the gas-phase addition MoOCl4 + SiH3N(CH3)2 → Mo(N(CH3)2)(SiH3O)Cl4 was studied in ωB97X-V, where its Hirshfeld partial charge on Mo in the reaction product equals 0.79 e and its Hirshfeld partial charge on Si in the reaction product equals 0.40 e.

V_C near the nitrided SiO2/4H-SiC interface on the polar faces (0.8 Å into the 4H-SiC from interface 2, the C face, (000-1), of 4H-SiC against nitrided SiO2, at a site bonded to 1 O + 3 Si, Fermi level at the VBM of 4H-SiC, against graphite) was studied in HISS (remark: one site in one model; not checked against measurements), where its formation energy of the +1 charge state equals -0.28 eV, its formation energy of the 0 charge state equals 0.74 eV, its formation energy of the -1 charge state equals 4.49 eV and its formation energy of the -2 charge state equals 8.39 eV.

A Cl atom (in Cl3Ti; bonded to Ti, and to Al of the surface; Cl-Ti 2.55 Å, Cl-surface Al 2.26 Å) of the adsorbed product of the step TiCl4 → TiCl3* + Cl* on bare (10-10) face of AlN (adsorbed at a surface density of 1.08 × 10¹⁴ per cm²) was studied in PBEsol ΔSCF on r²SCAN+rVV10 geometries (remark: not checked against measurements; the product may have lower forms), where its chemical shift ΔE_b of the chlorine 2p3/2 binding energy relative to chlorine bonded to titanium in TiCl4 vapour equals -1.87 eV.

Within r²SCAN+rVV10, Ni_i in triclinic Ge4S3Se (P-1, triclinic) (ordered phase of the alloy) (remark: this charge state isn't settled) is found to have a shortest Ni–Ge bond length, q = +2 of 2.32 angstrom.